Simulation summary

Within rVV10, monoclinic YClBr₂ (C2/m, monoclinic) is found to have a lowest optical phonon at the zone centre (negative if imaginary) of 41.40 cm⁻¹.
Within MACE-MPA-0 (machine-learned potential), Ti5NbCo6 (Immm) is found to have a lowest optical phonon at the zone centre (negative if imaginary) of 90.22 cm⁻¹.